Computed values

monoclinic Fe<sub>2</sub>Ti<sub>5</sub>Zr<sub>6</sub>HfSe<sub>4</sub> in Cm, No. 8 by HSEsol (remark: doubtful: it includes the strain energy of another functional's geometry) -> E<sub>mix</sub> (ref. Hf<sub>3</sub>Zr<sub>3</sub>FeSe<sub>2</sub> and Zr<sub>3</sub>Ti<sub>3</sub>FeSe<sub>2</sub>, both P31m) 16.80 meV per atom